HSE06 run on RbNiSe2 (space group I-4m2) finished: softest optical mode frequency at q = 0 (negative if unstable) = 71.22 cm⁻¹
TASK run on Ti3InO (space group Pm-3m) finished: DOS near E_F (about ±0.4 eV) = 0.571 states/eV per atom, spin polarisation in the vicinity of the Fermi level = 29.72 %, maximum site-projected spin moment = 1.104 Bohr magnetons